Computed values

[r2SCAN+rVV10] OH-covered a-SiO2 with 4.1 OH nm⁻², reaction O-H* + O-ZrCl3* → (O)2ZrCl2* + HCl (later ligand exchange; following O-H* + ZrCl4 → O-ZrCl3* + HCl; the grafted Zr is bonded to one O and one OH of the surface), in-plane supercell area 1.45 nm² (remark: one patch of a glass that a learned potential made): change in the reaction energy on including ZPE, with the products fully separated = -0.17 eV
[r2SCAN+rVV10] otherwise H-covered 2×1 Si(001) under an in-plane strain of −3.0%, reaction Cl* + H* → HCl(g) (recombinative desorption) at the two atoms of one dimer (Si-Cl and Si-H), in-plane supercell area 2.22 nm²: change in the reaction energy on including ZPE, with the products fully separated = -0.08 eV
[r2SCAN+rVV10] Ge(100)(2×1) with two H atoms per dimer (one on each Ge), etch step (*Ge)GeF3 + H2O(g) → *GeH + GeF3(OH)(g) (H2O breaking the last Ge-Ge back bond; once the site has reacted with 2 HF), A_cell = 1.28 nm² (remark: may include the relief of strain in an etched pit): zero-point energy correction to the reaction energy from separated reactants to separated products = -0.04 eV
[r2SCAN+rVV10] OH/H-terminated GaN(10-10) (one OH per surface Ga, one H per surface N), etch step *Ga + *OH + HF(g) + HF(g) → *Ga-F + HF(g) + H2O(g) (HF turning OH into H2O, with a second HF as the proton's relay), A_cell = 0.99 nm²: zero-point energy correction to the reaction energy from separated reactants to separated products = 0.01 eV